Computed values

An O atom (neighbours Ga at 1.93 Å (which has 5 O), Zn at 2.00 Å (5 O), Zn at 2.01 Å (4 O), Zn at 2.06 Å (4 O)) in amorphous Ga-Zn-O with Ga:Zn = 1:1 (defect-free, quenched sample 2) was studied in r2SCAN meta-GGA (remark: not checked against measurements; a learned potential made the glass), where its initial-state O 1s binding-energy shift (relative to its element's mean in the defect-free film) equals -0.11 eV. Within r2SCAN meta-GGA, an O atom (neighbours Zn at 1.89 Å (which has 4 O), In at 2.05 Å (5 O), In at 2.07 Å (6 O)) in amorphous In-Ga-Zn-O (In:Ga:Zn = 2:2:1) (defect-free, quenched sample 2) (remark: not checked against measurements; a learned potential made the glass) is found to have an initial-state O 1s binding-energy shift (relative to its element's mean in the defect-free film) of -0.71 eV.